Computed values

thermal atomic layer deposition of nickel on Ni(111) from bis(ethylcyclopentadienyl)nickel and then N$_2$O, doses: 10 Pa for 2 s then 100 Pa for 10 s, with 5 s purges | a mean-field microkinetic model on r2SCAN+rVV10//rev-vdW-DF2 (worse than guessing on published processes) (remark: this model missed its lab check; the model has no sink for the precursor's carbon, so any that stays limits growth; self-limited growth, with solid C favoured) | net GPC (Ni, 200 °C): 0.54 atoms/nm²